Calculated properties

When HfNF2(a) → HfNF(a) + F(a) on HfN(100)-Hf/N is calculated with rev-vdW-DF2, the Hf-F bond length in the transition state (breaking bond) is 3.66 angstrom, the imaginary frequency of the transition state (magnitude, rigid slab) is 98 1/cm, the transition-state net Bader charge of the adsorbate is -1.65 e and the ZPVE correction to the forward barrier height is -0.02 eV.